DFT results

BaCa3Pt6Cu2 (space group R3m) | r2SCAN meta-GGA | N(E) within ~0.4 eV of EF: 0.437 states/eV per atom
LaPt4CuGa2 (space group C2/m), -0.75% (001) biaxial strain | r2SCAN meta-GGA | N(E) within ~0.2 eV of EF: 0.383 states/eV per atom | E_strain: 1.670 meV atom⁻¹ | average in-plane normal stress (+ tensile, − compressive): -2.015 GPa